Computed values

PBE0-D3(BJ)//ωB97X-D3(BJ) predicts that the gas-phase abstraction Nb((CH3)3CN)(N(CH3)2)3 + H → Nb(CH3C(CH2)(CH3)N)(N(CH3)2)3 + H2 (remark: the same calculation in ωB97M-V missed its lab check on transition metals' reaction enthalpies) has a ΔH of reaction at 298 K of 2.2 kJ mol⁻¹. CCSD(T)//PBE0-D3(BJ) gives the gas-phase reaction CH2CHNCH2 → CH2CNCH2 + H (remark: not checked against measurements) a molar reaction enthalpy at 298 K of 412.2 kJ mol⁻¹. CCSD(T)//PBE0-D3(BJ) predicts that the gas-phase reaction AlCl2(NEtMe) → AlHCl2 + MeN=CHMe (remark: not checked against measurements) has an enthalpy change of the reaction at 298 K of 163.7 kJ mol⁻¹. ωB97M-V//ωB97X-D3(BJ) predicts that the metathesis reaction TaCl5 + Al(C2H5)3 → Ta(C2H5)Cl4 + Al(C2H5)2Cl in the gas phase (remark: not checked against measurements) has a ΔH of reaction at 298 K of -59.6 kJ mol⁻¹, a Δ_rG(100 °C, 1 bar) of -64.0 kJ mol⁻¹, a Δ_rG(200 °C, 1 bar) of -65.5 kJ mol⁻¹, a Δ_rG(300 °C, 1 bar) of -67.0 kJ mol⁻¹ and a Δ_rG(400 °C, 1 bar) of -68.6 kJ mol⁻¹.